AgCuAl2Te4 in I-4, +3% biaxial strain in the (100) plane, other dimensions held
functional: GW (G0W0@HSE06)
theoretical smallest valence-to-conduction band gap at the same k-point: 2.025 eV